DFT results

formula  symmetry  method  calculated smallest valence-to-conduction band gap at the same k-point [eV]  hole effective mass (harmonic mean over directions) [m_0]
BaSn2Te3  P-3m1  HSE06  0.971  0.216